DFT results

Compound  Space group  experimental value  Theory  Theoretical VBM–CBM gap [eV]
zircon-type YAsO4  I41/amd  -  r2SCAN meta-GGA  4.87
LiIO3  Pnma  LiIO3 (P63): optical gap = 4.0 eV (single crystal, approximate one-photon absorption edge)  HSE06 hybrid DFT  5.13
(CS2)(S12)  R-3m, #166  -  evGW0  4.19
In2Si2O7  C2/m, #12  -  HSE06 hybrid DFT  4.72
orthorhombic perovskite NaZnF3  -  -  HSE06 hybrid DFT  6.30
YWN3  Pnma, #62  -  r2SCAN meta-GGA  2.34
NaLi2SF  P3m1, #156  -  r2SCAN+rVV10  3.48
La2Ti2Si2O11  C2/m, #12  -  HSE06 hybrid DFT  3.22